Simulation summary

r2SCAN gives diffusion of the interstitial B along the (114)[1-10] symmetric tilt grain boundary in C11b WSi2 (remark: not checked against measurements) a segregation energy from the same defect in bulk WSi2 (negative if bound) of -1.84 eV.